{"compound": "NbPd", "space_group": "P4/nmm", "method": "PBEsol+SOC", "remark": "without LO-TO splitting", "top zone-centre optical mode [1/cm]": 229}